Simulation summary

V<sub>3</sub>Ti<sub>5</sub>C<sub>4</sub> (Cm) by revTPSS → electronic DOS in a window of about ±0.4 eV centered on the Fermi energy 0.735 states/eV per atom
In<sub>6</sub>YLa (P4/mmm), substitutional potassium on the lanthanum site (K<sub>La</sub>), site fraction 1/4 by TM → electronic DOS in a window of about ±0.4 eV centered on the Fermi energy 0.477 states/eV per atom